Computed values

Task: estimate the PBEsol on r2SCAN+rVV10 geometries result for a shorted capacitor of wurtzite Al0.75Sc0.25N (0001) between Co(0001) electrodes (8 cation planes thick, ordered alloy with zigzag chains of the rarer cation, hcp Co strained to fit the film, abrupt single-domain model) (remark: the same calculation in r2SCAN+rVV10 missed its lab check; an electrode reconstructed; includes any change in the interface's bonding).
Answer: electron barrier change ΔΦn upon polarization switching (away from the electrode minus toward it) -0.27 eV